First-principles data

amorphous Si3N4 film surface with NH2 and NH site densities of 4.3 and 4.3 nm⁻², respectively, reaction [C4H8O]* + Mo(PhEt)2 → [C4H8O]Mo(PhEt)* + PhEt (Mo(PhEt)2 = bis(ethylbenzene)molybdenum) at a full inhibitor layer of butanal (bound by butanal → C4H8O*; 0.9 per nm²), cell footprint 1.16 nm², gas pressure set to 10 Pa; transition-state theory on r2SCAN+rVV10 (remark: not checked against measurements; crowded by its periodic images; from a constrained structure, not a true saddle; its edge-sharing tetrahedra may be unusually reactive; one patch of a glass that a learned potential made; the slab has a lower form; with estimated vibrations); log₁₀ of the Arrhenius prefactor for the surface reaction starting from the adsorbed state, in s⁻¹, at 250 °C: 11.6; log10[k(250 °C)/s⁻¹] for the adsorbed precursor state reacting: -9.7
atomic F on the Si-terminated tetragonal MoSi2(112) surface, adsorbate density 4.8 F nm⁻² (4/cell), lowest-energy position of the weakest-bound atom, remaining adsorbates on the surface; rev-vdW-DF2; maximum host-atom displacement induced by all F atoms in the cell: 0.25 Å; host-lattice strain energy per cell due to all F atoms: 0.28 eV
scandium trialuminide (Al3Sc) (Pm-3m, no. 221), (211) facet, outer planes as cut: AlSc/Al2/AlSc/Al2 at depths of 0.0/0.8/1.7/2.5 Å; rev-vdW-DF2 (remark: not checked against measurements); work function Φ: 4.03 eV
scission of surface-bound CHCHC into surface-bound CHC and CH on Ni(111); RPBE//rev-vdW-DF2; activation energy from the adsorbed reactant: 0.97 eV
aqueous cleavage of the Si-O bond of Si(OH)2(O⁻)-OSiH3 (a cluster model of SiO2 in an alkali) by HF with H3O⁺, extra explicit H2O: 3, etchant: 1 mol/L, preassociated, mechanism: associative; r2SCAN-D4/SMD//B3LYP-D4 (remark: this method missed its lab check); Gibbs energy change ΔG for forming the prereaction complex from the separated reactants at 25 °C: -79.8 kJ mol⁻¹; first transition-state free energy referenced to the reactants at infinite separation (silicon–fluorine bond formation, 25 °C): -43.9 kJ mol⁻¹; relative free energy ΔG of the adduct IM1 at 25 °C (separated reactants taken as zero): -61.7 kJ mol⁻¹; ΔG(separated reactants → TS2) at 25 °C (H transfer): -57.3 kJ mol⁻¹; Gibbs free energy of the second intermediate (adduct) relative to the separated reactants at 25 °C: -55.7 kJ mol⁻¹; free energy of the product complex with respect to the isolated reactants at 25 °C: -89.0 kJ mol⁻¹
the reaction CH2C* → CH2* + C* on Ni/Si-terminated NiSi(010) (axes b < a < c); r2SCAN+rVV10//rev-vdW-DF2 (remark: not checked against measurements); energy of reaction with all species adsorbed separately: 0.14 eV
cubic indium(III) oxide, N dopant on an O site, neutral charge state with 1 unpaired electron; DFT-r2SCAN; on-site IFC of N (softest axis): 6.3 eV/Å²; N self-force constant in the principal direction of intermediate stiffness: 10.0 eV/Å²; largest eigenvalue of the on-site force-constant matrix of N: 18.3 eV/Å²
F_i in a-InGaZnO4, site occupied as fluoride at defect charge -1, F bound 1.91 Å from Ga and 2.09 Å from Zn, electron chemical potential at the CBM, ½F2 reference state; HSE06 (relaxed in HSE06) (remark: a learned potential made the glass; not checked against measurements; one site in one model); formation energy at charge -1: -3.28 eV
two-atom system of uncharged Rb and Ba in free space, for the lowest-energy unrestricted determinant found; scalar-relativistic r2SCAN; S² expectation value at an internuclear distance of 2.4 Å: 0.99; S² expectation value at an internuclear distance of 2.6 Å: 1.00; S² expectation value at an internuclear distance of 2.8 Å: 1.01; S² expectation value at an internuclear distance of 3 Å: 1.01; S² expectation value at an internuclear distance of 3.25 Å: 1.01; S² expectation value at an internuclear distance of 3.5 Å: 1.02
Si(100)-(2×1):Cl with Cl–Si–Si–Cl dimers, F atom (bonded to Si of the surface; F-surface Si 1.60 Å) of reacted F2 (split into 2 × F (on Si)), adsorption density 0.85 nm⁻²; r2SCAN ΔSCF on r2SCAN+rVV10 geometries (remark: not checked against measurements; other products may be lower); ΔE_B(F 1s) relative to F-bound F in F2 gas: -5.67 eV; initial-state component of the F 1s binding-energy shift with respect to F bonded to one other F in the free F2 molecule: -2.68 eV; screening contribution to the F 1s binding energy shift vs. F bonded to F in gaseous F2: -2.99 eV
conversion of H2O and Ge(OH)2(OGeH3)2 to GeH3(OH) and Ge(OH)3(OGeH3) in an aqueous medium, non-ionized species at 1 mol·L⁻¹ in pure water, solvent not modeled explicitly; ωB97M-V/SMD//B3LYP-D4 (remark: checked against only a few measurements); Gibbs free energy of reaction at 25 °C: -4.8 kJ mol⁻¹; change in electronic energy on reaction: 15.0 kJ mol⁻¹
CH3-terminated amorphous SiO2 (4.1 Si-CH3 nm⁻²), N atom (in a molecule with no bond to the surface; bonded to 2 H and C; donating an H bond to O) of intact adsorbed (3-aminopropyl)triethoxysilane, adsorption density 0.69 nm⁻²; HSE06 ΔSCF on r2SCAN+rVV10 geometries (remark: its lab check passed, but had no case like this; one small patch, and a learned potential made the glass); N 1s BE (vs. E_vac of the adsorbate-free surface, one-point calibration to experiment): 403.36 eV
gas-phase ligand exchange MoH2Cp2 + SiH2I2 → MoHCp2I + SiH3I; r2SCAN-D4//ωB97X-D3(BJ) (remark: not checked against measurements; part of the path wasn't followed, so the barrier may be higher); singlet TS enthalpy relative to isolated reactants (T = 298 K): 89.7 kJ mol⁻¹
non-polar orthorhombic (Pbcn) Hf0.5Zr0.5O2 with Sc on 3.12% of the cation sites and Ta on 3.12% of the cation sites, stress-free, one quasi-random Hf15Zr15ScTaO64 cell; r2SCAN+rVV10; effective coordination number of Sc: 5.9; average bond length of Sc: 2.108 Å; effective coordination number of Hf: 5.8; average bond length of Hf: 2.080 Å; effective coordination number of Zr: 5.8; average bond length of Zr: 2.095 Å
dissociative attachment process e + SbHCl → H⁻ + SbCl in the gas phase; CCSD(T)//ωB97X-D3(BJ) (remark: not checked against measurements); thermochemical threshold at 0 K: 1.76 eV
amorphous phase of AlN, reaction Al-N + H2 → Al-H + H-N of one molecule with one Al-N bond, at one 2.04 Å bond picked for a low transition state, with the attacked Al bonded to 4 N, and the leaving N to 4 Al at angles of 87°, 114° and 116° to the bond, at the transition state; r2SCAN+rVV10 (remark: a learned potential made the glass); ν_imag (rest of the glass frozen): 283 cm^-1; r(Al_attacked–N_leaving): 2.85 Å; Al–H attack distance (target atom to the attacking atom of the molecule): 1.85 Å; d(H_attacking–H_transferred): 0.85 Å; separation between the departing nitrogen and the hydrogen being transferred: 1.64 Å